## clean Ta(110) surface, surface Ta atom (bonded to H and 10 Ta; level with the adsorbate-free surface's top heavy atom; one of 2 alike) beside reacted HF (split into F (on Ta) and H (on Ta)), 0.81 nm⁻² coverage
PBEsol ΔSCF on r²SCAN+rVV10 geometries results
remark: its lab check passed, but had no case like this; other products may be lower
BE(Ta 4f7/2) relative to the Fermi edge with single-line experimental calibration: 21.90 eV
binding energy offset of the tantalum 4f7/2 photoemission peak from the substrate's own peak: 0.33 eV